Calculated properties

[HSE06 on r2SCAN geometries] amorphous In-Zn-O with In:Zn = 5:1, In atom (bonded to 6 O; 3.26 Å from the defect) at an O vacancy with one H 2.8 Å away (charge -1; as H on metal; the missing O was bonded to 3 In; the metals nearest to the vacant site are In at 1.5 Å, In at 1.9 Å, In at 2.3 Å, In at 2.8 Å and In at 3.4 Å) (remark: such values missed their lab check, which had only other elements; a learned potential made the glass; metals trap two of the electrons, and in HSE06 such forms are almost never as stable as charge +1): ¹¹⁵In quadrupolar coupling constant C_Q = 220 MHz